Formula & Case & Method & Remark & Bader charge of that N [e] \\
\hline
N_O defect in melt-quenched amorphous InGaZnO$_{4}$ (quench rate: 270 K/ps) & charge 0, with N bonded to Ga at 1.92 Å, Zn at 1.98 Å, Zn at 2.03 Å, Zn at 2.09 Å & r²SCAN & a learned potential made the glass & -1.28 \\